- TaWS$_{4}$ (C2/m, monoclinic), 2D form, number of layers: 2: PBE+rVV10L DOS within ~0.2 eV of E$_{F}$ 0.440 states/eV per atom
- L12 PtNi3 (Pm-3m): LDA net spin moment 0.56 μ_B/atom; vs lab value: saturation moment per atom 0.38 μB (Cu3Au type (L1_2), ordered, annealed, ordered; extrapolated to 0 K)